Computed values

CHCHCCCHCHC adsorbate on Ir(211)
functional: optB88-vdW//rev-vdW-DF2
remark: the same calculation in rev-vdW-DF2 missed its lab check
formation energy (against CH4(g) and H2(g)): 6.81 eV

F on O's site in amorphous In2O3, at an O site originally bonded to In at 2.09 Å, In at 2.10 Å, In at 2.17 Å, Fermi level at the conduction band minimum, against ½F2 and ½O2
functional: DD-PBE0
remark: a learned potential made the glass; not checked against measurements; one site in one model
formation energy (charge +1): -1.42 eV
formation energy (charge -1): 0.51 eV

SiHN(CH3)2 adsorbate on the silicon-terminated (112) face of tetragonal-phase MoSi2
functional: RPBE//rev-vdW-DF2
remark: the same calculation in rev-vdW-DF2 missed its lab check; the surface itself rearranges
formation energy (against CH4(g), NH3(g), SiH4(g) and H2(g)): 1.72 eV

Mo(HN(CH3)2)(N(CH3)2)N adsorbed on Mo/N-terminated β-Mo2N(001)
functional: r2SCAN+rVV10//rev-vdW-DF2
remark: the same calculation in rev-vdW-DF2 missed its lab check
formation energy (against Mo(s), CH4(g), NH3(g) and H2(g)): 2.16 eV

CH2N adsorbed on Si-terminated TaSi2(10-12)
functional: r2SCAN+rVV10//rev-vdW-DF2
remark: the same calculation in rev-vdW-DF2 missed its lab check; the surface itself rearranges
formation energy (against CH4(g), NH3(g) and H2(g)): 0.71 eV

N_O in amorphous In-Ga-Zn-O (In:Ga:Zn = 2:1:3), at an O site originally bonded to Zn at 1.98 Å, Zn at 2.02 Å, In at 2.07 Å, In at 2.23 Å, Fermi level at the conduction band minimum, against ½N2 and ½O2
functional: DD-PBE0
remark: a learned potential made the glass; not checked against measurements, and a related check on crystals missed; one site in one model
formation energy (charge +1): 6.33 eV
formation energy (charge -1): 3.74 eV

one added water molecule (whole or as two hydroxyls) in amorphous InGaZnO4 of low density (5.53 g/cm³), at a site beside a void where it rests at charge 0 as two hydroxyls, with O bonded to Zn at 1.92 Å, In at 2.13 Å, and O bonded to Zn at 1.89 Å, Zn at 1.93 Å, Fermi level at the conduction band minimum, against water vapour
functional: DFT-r2SCAN
remark: a learned potential made the glass; not checked against measurements, and a related check on crystals missed; without dispersion; one site in one model
formation energy (charge 0): -1.13 eV

interstitial H near the interface of amorphous Al2O3 on β-Ga2O3(-201), 4.0 Å into the β-Ga2O3 from interface 2, bonded to 1 O at charge +1, bonded to 2 Ga at charge -1, Fermi level at the VBM of β-Ga2O3, against H2 molecules
functional: DFT-r2SCAN
remark: one site in one model; not checked against measurements
formation energy (charge +1): -2.34 eV
formation energy (charge -1): 4.53 eV